DFT results

When NbMoC2 (space group P63/mmc) is calculated with PBE, the ρ is 8.20 g/cc, the energy above the convex hull of competing phases is 111 meV/atom, the atomization energy per atom is 7.49 eV per atom and the N(EF) is 0.57 per eV per atom.

When orthorhombic Ba2CdO3 (space group Pnma) is calculated with r2SCAN, the ρ is 6.38 g/cc and the atomization energy per atom is 4.52 eV per atom.